According to r2SCAN+U, nickel stannate (R3c, rhombohedral) has a calculated min. direct gap of 2.13 eV.
According to HSE06, AgNbN2 (R-3m) has a calculated min. direct gap of 1.80 eV and a calculated band gap in the presence of spin-orbit coupling of 1.58 eV.
At the r2SCAN level, Er₂LuC₂ (P3m1, trigonal) (remark: 4f levels left out) shows a calculated min. direct gap of 0.13 eV.
According to r2SCAN, YScZrO₅ (P1̄, triclinic) has a calculated min. direct gap of 4.64 eV.
At the HSE06 level, ZnCO₃·5H₂O (P2₁/c, monoclinic) shows a calculated min. direct gap of 6.31 eV.
According to r2SCAN, Y₄GaN₅ (P1, triclinic) has a calculated min. direct gap of 1.93 eV.
According to r2SCAN, Ca₄AuSb₃ (C2/c, monoclinic) has a calculated min. direct gap of 1.18 eV.
According to r2SCAN, Sc₂MoO₅ (P4₂/m, tetragonal) has a calculated min. direct gap of 0.65 eV.
At the HSE06 level, perovskite InCrO₃ shows a calculated min. direct gap of 3.32 eV and a calculated band gap in the presence of spin-orbit coupling of 3.06 eV.
At the HSE06 level, Na₂BaSiO₄ (I4̄2m, tetragonal) shows a calculated min. direct gap of 5.86 eV.
At the HSE06 level, Li₄NbO₅ (P1̄, triclinic) shows a calculated min. direct gap of 2.06 eV, a calculated density of 3.56 g cm⁻³ and a formation energy with respect to competing phases of 125 meV per atom.
According to HSE06, CaGaAlSe₄ (P4/nbm, tetragonal) has a calculated min. direct gap of 3.44 eV.